Calculations on substitutional V on the Ti site in amorphous Ti42Si8N50 (sample mean, one value per site) with RPBE on r²SCAN geometries (remark: not checked against measurements; a learned potential made the glass; other atoms move most in some hops; sites were chosen for an easy hop of the host's atom) yield a hopping barrier to a neighbouring vacant Ti site of 1.09 eV and an activation energy of the vacancy hop relative to that of Ti itself (difference in barriers minus vacancy binding) of 0.09 eV.